First-principles data

At the DFT-HSE06 level, monoclinic LiSn(CO3)(PO4) [P21/m, monoclinic] shows a theoretical minimum direct energy gap of 5.50 eV, a theoretical band gap in the presence of spin-orbit coupling of 5.41 eV and a theoretical minimum direct band gap with spin-orbit coupling of 5.50 eV. According to DFT-r2SCAN, orthorhombic FeSeS [Pmn21, orthorhombic] has a theoretical minimum direct energy gap of 1.35 eV. At the r2SCAN+U level, trigonal TlAgPuCl6 [P-31c, trigonal] shows a theoretical minimum direct energy gap of 0.68 eV and a theoretical band gap in the presence of spin-orbit coupling of 0.70 eV. At the DFT-HSE06 level, KTaP2O6(P2O7) [P212121] shows a theoretical minimum direct energy gap of 5.47 eV, a theoretical band gap in the presence of spin-orbit coupling of 5.38 eV and a theoretical minimum direct band gap with spin-orbit coupling of 5.38 eV.